DFT results

unsupported (100) nanosheet comprising 6 cationic layers of orthorhombic Pca21-HfO2, polar axis along c, 2 NH3 adsorbed on each surface per 25 Å² cell by r²SCAN+rVV10 (remark: not checked against measurements; it may have no barrier to the lower form; only metastable) -> mean Bader charge of NH3 bound to 1 cation (at the surface) 0.02 e